Simulation summary

AgAlCaMgS4 (space group I-4, tetragonal); r2SCAN+D3(BJ); static k value 7.0